Calculated properties

wurtzite GaN in P6$_3$mc, arsenic–arsenic complex (As$_{N}$–As$_{N}$), μ$_{tot}$(q = +1) = 1 μB, μ$_{tot}$(q = 0) = 0 μB / DD-r²SCAN (remark: such values missed their lab check) / reorganization energy in charge state +1, from the optimized geometry of charge state 0: 0.54 eV / Huang–Rhys factor for lattice relaxation after the charge-state change 0 → +1, evaluated in charge state +1: 20 / effective mode energy in charge state +1, one-dimensional +1/0 configuration coordinate: 21 meV / reorganization energy in charge state 0, from the optimized geometry of charge state +1: 0.65 eV / Huang–Rhys factor for lattice relaxation after the charge-state change +1 → 0, evaluated in charge state 0: 23 / effective mode energy in charge state 0, one-dimensional +1/0 configuration coordinate: 24 meV
(0001)-oriented α-Al$_2$O$_3$ with a hydroxylated surface (15.3 bridging OH sites/nm²), gain peak (mostly the O-H stretch of weakly hydrogen-bonded OH bonded to two Al; the highest in wavenumber of 3 such) in the infrared difference spectrum (after less before, reacting groups only, field normal to the surface, 20 cm-1 line width) of the step Ru(dmbd)(CO)3 → Ru(dmbd)(CO)2* + CO (dmbd = 2,3-dimethylbutadiene), cell area 1.4 nm² / r²SCAN+rVV10 (remark: such values missed their lab check in r2SCAN+rVV10; the product may have lower forms) / vibrational frequency in the harmonic approximation: 3857 cm⁻¹